DFT results

Q: What does HSE06-D3(BJ)//r2SCAN+rVV10 give for the reaction BH3(g) → BH2* + H* (dissociative adsorption; BH2 goes to the Ge atom and H to the Si atom) at the two atoms of one dimer (bare Si and bare Ge) on clean Si0.75Ge0.25(001)-(2×1) strained to Si (−1.0%) (2.36 nm² surface cell) (remark: not checked against measurements; one random arrangement of the alloy)?
A: The adsorption energy before reaction (negative if bound) is -1.80 eV.

Task: estimate the transition-state theory on PBE0-D3(BJ) with Lindemann falloff result for the gas-phase reaction SiH2Cl2 → SiHCl + HCl (remark: the same calculation in ωB97M-V missed its lab check on main-group rates; the saddle lies below the separated products).
Answer: log10 of the rate coefficient in s⁻¹ at 300 °C with N2 as bath gas at 100 Pa -12.1

Q: What does harmonic transition-state theory on optB88-vdW//rev-vdW-DF2 give for the decomposition of chemisorbed or physisorbed CHC to surface-bound C2 and H on Al/Co-terminated CoAl(110) (remark: the same calculation in rev-vdW-DF2 missed its lab check on barriers)?
A: The log10 kf(200 °C) in s⁻¹ is 0.3, the log10 kf(300 °C) in s⁻¹ is 2.6 and the log10 kf(400 °C) in s⁻¹ is 4.2.

Q: What does r2SCAN give for an In atom (bonded to 6 O; 2.64 Å from the defect) at interstitial H (charge +1; as a hydroxyl; nearest metals In at 2.3 Å, In at 2.6 Å, In at 2.7 Å, In at 2.7 Å and Ga at 3.0 Å) in amorphous mixed oxide of indium, gallium and zinc in the atomic proportions 2:2:1 (remark: not checked against measurements; a learned potential made the glass; includes a lasting rearrangement of the glass; without the cell's charged background, about 0.2 eV higher per unit of positive charge; with the core hole its sign may differ)?
A: The initial-state In 1s core-level shift (CLS) from the mean In binding energy in the defect-free film is -0.06 eV and the initial-state ΔBE(In 1s) vs. the same atom without the defect is 0.19 eV.

Q: What does RPBE on rescaled PBEsol geometries give for the step along [001] on the (110) surface of wolfram (Im-3m) (unreconstructed, monatomic step, from vicinal (750), terrace width 13.4 Å) (remark: such dipoles came out smaller than the few measured ones)?
A: The step dipole moment per repeat unit (positive when it reduces the work function) is 0.289 D.

Task: estimate the r2SCAN ΔSCF on r2SCAN+rVV10 geometries result for a Cl atom (in BCl2; bonded to B, and to Si of the surface) of reacted BCl3 (split into BCl2 (on N and Si) and Cl (on Si)) on pristine β-Si3N4(0001) (adsorbed at a surface density of 0.67 × 10¹⁴ per cm²) (remark: not checked against measurements; the surface is metastable, as it has a lower form; other products may be lower).
Answer: Cl 2p3/2 core-level shift with respect to B-bound Cl in gaseous BCl3 0.02 eV, initial-state term of ΔEB(Cl 2p3/2) relative to Cl attached to B in BCl3 gas 1.80 eV and Cl 2p3/2 core-level shift minus its initial-state part, relative to Cl bonded to B in gas-phase BCl3 -1.78 eV

Q: What does optB88-vdW//rev-vdW-DF2 give for the H-transfer step from adsorbed CHCHCHC to the Ir(111) surface, CHCHCHC* → CCHCHC* + H* (remark: not checked against measurements)?
A: The ΔE_rxn (species adsorbed separately) is -0.21 eV.

Task: estimate the r2SCAN result for the Au_Mo defect in dimolybdenum nitride (I41/amd) (element-rich limits at μi = μi(pure element) or where a vacancy formation energy reaches zero, other compounds neglected) (remark: not checked against measurements; the host's order may not be its lowest; the perfect host can distort, which makes this less sure; may not be converged with the cell's size).
Answer: dissolution energy of Au from bulk Au (Mo-rich) 1.33 eV and dissolution energy of Au from bulk Au (N-rich) 1.31 eV

Task: estimate the RPBE//rev-vdW-DF2 result for the reaction SiClI3* → SiClI2* + I* on Si-terminated ZrSi2(021) (axes c < a < b) (remark: the path may rise further; only an estimate, as no saddle converged; the top lies below the separated reactants or products).
Answer: transition-state energy relative to the gas-phase reactant 0.27 eV

Q: What does HSE06+rVV10 on r2SCAN+rVV10 geometries give for a lone titanium (Ti) atom on free-standing pristine monolayer 1H-MoS2, lattice stretched 6% in both in-plane directions (remark: the same calculation in r2SCAN+rVV10 missed its lab check)?
A: The adsorption energy at the most stable site, relative to the isolated atom (positive = bound) is 5.08 eV.

Q: What does harmonic transition-state theory on RPBE//rev-vdW-DF2 give for the reaction Ru(tmm)(CO)3* + O* → Ru(CH2C(CH)CH2)(CO)3* + OH* on Ru(0001) (tmm: trimethylenemethane) (remark: a ligand is bound by another atom than usual)?
A: The log10(k_rev/s⁻¹) at 300 °C, per site at unit coverages is -0.3.

Task: estimate the ωB97M-V/C-PCM//B3LYP-D4 result for the aqueous oxidation of the Si-Si bond of SiH-Si across the dimer of a nine-atom cage cut from Si(100) and capped with H (a cluster model of silicon) by H2O2 (3 further explicit waters, etchant at 1 mol/L, multistep oxidation) (remark: this method missed its lab check).
Answer: activation free energy at 25 °C (largest rise from the reactants or any earlier minimum) 127.4 kJ mol⁻¹ and base-10 logarithm of the per-bond Eyring rate in s⁻¹ at 25 °C and an etchant concentration of 1 mol L⁻¹ -9.5

Task: estimate the harmonic transition-state theory on r2SCAN+rVV10//rev-vdW-DF2 result for splitting of CHCHCHCHCHCH* into co-products CHCHCHCH* and C2H2* on the (110) face of molybdenum (remark: the same calculation in rev-vdW-DF2 missed its lab check on barriers).
Answer: log10 kf(200 °C) in s⁻¹ 7.8, log10 kf(300 °C) in s⁻¹ 8.7, log10 kf(400 °C) in s⁻¹ 9.4 and log10(k_rev/s⁻¹) at 300 °C, per site at unit coverages -2.0

Q: What does r2SCAN+rVV10 give for the reaction BuPO3H2 → O2P(OH)Bu* + H* (by O-H scission; BuPO3H2 = butylphosphonic acid) on amorphous WO3 with 4.1 OH per nm² (a model of tungsten's native oxide) (1.46 nm² cell) (remark: one patch of a glass that a learned potential made; the product is barely a minimum)?
A: The interatomic distance across the newly formed H–O bond in the relaxed product is 1.05 Å and the interatomic distance across the newly formed O–W bond in the relaxed product is 2.00 Å.

Q: What does PBEsol give for a supported Al_2 cluster on bare θ-TaN(0001), Ta-terminated (putative global minimum, unreacted with the surface) (remark: the same calculation in r2SCAN+rVV10 missed its lab check)?
A: The −E_form per atom of the adsorbed cluster, relative to isolated adatoms (positive = stable) is 0.16 eV, the reaction energy for cluster(N) → cluster(N−1) + isolated adatom, all adsorbed is 0.33 eV, the formation energy per metal atom (reference: bulk metal) is -0.43 eV and the average energy per atom needed to remove all atoms of the cluster from the surface to vacuum as free atoms is 4.24 eV.

Task: estimate the r2SCAN result for an In atom (with a share of the trapped electrons; neighbours O at 2.14, 2.19, 2.31 and 2.33 Å; nearest metal Zn at 2.87 Å; 5.55 Å from the defect) at interstitial H (charge -1; as a hydroxyl; nearest metals Zn at 2.4 Å, Zn at 2.5 Å, In at 2.6 Å, In at 2.6 Å and In at 2.8 Å) in amorphous indium-zinc oxide (1:2 In:Zn) (remark: a learned potential made the glass; it may ionize in a larger cell; metals trap two of the electrons, and in HSE06 such forms are almost never as stable as charge +1; includes a lasting rearrangement of the glass).
Answer: increase in s-electron count within the atomic sphere relative to the same atom without the defect 0.11

Task: estimate the RPBE + defect scattering theory result for off-center Cl on Al's site in IrAl3 (P63/mmc) (Al site, Wyckoff position 4f) (remark: not checked against measurements; the lattice has imaginary phonons in one or more functionals; a host atom left its site as it relaxed; may depend on the cell's size).
Answer: isotropic average of the dilute-limit defect resistivity per at.% 75.1 μΩ cm per at.%

Task: estimate the ωB97M-V/SMD//B3LYP-D4 result for the Si-N cleavage reaction in the SiN_x wet etch by aqueous HF (model cluster Si(NH2)F2-N(SiH3)2) (3 extra explicit H2O, [etchant] = 1 M, associative pathway) (remark: this method missed its lab check).
Answer: electronic energy of the reactant complex relative to the isolated reactants -24.0 kJ mol⁻¹, E_elec rel. to isolated reactants (TS1, Si-F formation, 4 × H transfer) -18.8 kJ mol⁻¹, electronic energy change from the separated reactants to the first intermediate (adduct) -105.5 kJ mol⁻¹, relative electronic energy of TS2 (Si–O bond forming, separated reactants = 0) -91.1 kJ mol⁻¹, electronic energy of the addition intermediate Int2 relative to the separated-reactant asymptote -123.0 kJ mol⁻¹ and TS3 electronic energy relative to the sum of the isolated reactant energies (3-fold H transfer) -81.1 kJ mol⁻¹

Task: estimate the RPBE on rescaled r2SCAN geometries result for the Al-H pair (Al on Cu's site and interstitial H) in copper (Fm-3m) (4.00 Å pair in a 108-site cell, 1 host atom common to both first shells, H–Cu coordination number 6) (remark: not checked against measurements).
Answer: pair binding energy (positive when binding is favorable) 0.006 eV

Q: What does LDA give for wurtzite-type AlN with calcium substituted on 8.33% and vanadium on 4.17% of the cation sites (cell and ions relaxed to zero stress, single Al42Ca4V2N48 SQS cell) (remark: the same calculation in r2SCAN+rVV10 missed its lab check)?
A: The ordinary component of the high-frequency dielectric tensor, E ⊥ c is 4.98 and the εzz^∞ (z ∥ c) is 5.24.

Q: What does r2SCAN give for a Zn atom (bonded to 4 O; 2.60 Å from the defect) at interstitial H (charge -1; as H on metal; nearest metals Zn at 1.7 Å, Zn at 1.7 Å, Zn at 2.6 Å, Zn at 2.6 Å and Zn at 2.7 Å) in amorphous indium-zinc oxide (1:3 In:Zn) (remark: not checked against measurements; a learned potential made the glass; usually not the lowest form at this charge; without the cell's charged background, about 0.2 eV higher per unit of positive charge; with the core hole its sign may differ)?
A: The initial-state Zn 1s core-level shift (CLS) from the mean Zn binding energy in the defect-free film is 0.07 eV and the initial-state ΔBE(Zn 1s) vs. the same atom without the defect is -0.10 eV.

Task: estimate the HSE06 on r2SCAN+rVV10 geometries result for 180° domain wall on (010) in ferroelectric orthorhombic Pca2_1 Hf0.5Zr0.5O2 with Be substituted for Hf at the wall (Pbca-like wall with tetragonal mode reversed and polar layers in registry, layered cation order along c, q = -2, defect at (0, 0, 0) in the nonpolar parent cell, one defect per 53 Å² of wall, wall motion with O passing through the cation plane) (remark: not checked against measurements; uncorrected for its images' field, which can attract the wall).
Answer: Eb (wall step through the defect, easier direction) 0.964 eV, barrier to the wall stepping through the defect in the less favorable direction 0.974 eV, Ea for domain-wall motion past the defect (overall, easy direction) 0.965 eV and overall energy barrier for the domain wall to pass the defect, harder direction 0.974 eV

Task: estimate the DD-RSH-CAM result for the W_Ti defect in anatase titanium(IV) oxide (I41/amd) (remark: a further charge may be stable).
Answer: highest stable charge q 2 e and lowest thermodynamically stable charge state 0.00 e

Task: estimate the ωB97M-V//PBE0-D3(BJ) result for the gas-phase reaction VCl3(NHtBu) → VCl3 + NHtBu (remark: not checked against measurements; unsure, as CCSD(T) disagrees).
Answer: enthalpy of bond dissociation at 298 K 265.1 kJ mol⁻¹, reaction Gibbs free energy at 298 K and 1 bar 209 kJ mol⁻¹, reaction Gibbs free energy at 500 K and 1 bar 169 kJ mol⁻¹ and reaction Gibbs free energy at 700 K and 1 bar 130 kJ mol⁻¹